First-principles data

| Formula | Functional | Stretched Co-P bond length in the TS geometry (bond breaking) [Å] | Magnitude of the imaginary vibrational wavenumber at the saddle point, slab kept rigid [cm⁻¹] | Bader charge on the adsorbate in the transition state (net) [e] | E_ZPE(TS) − E_ZPE(IS) [eV] |
|---|---|---|---|---|---|
| the reaction Co(PF3)3* → Co(PF3)2* + PF3* on Co/Si-terminated CoSi2(110) | rev-vdW-DF2 | 2.17 | 36 | -0.32 | -0.02 |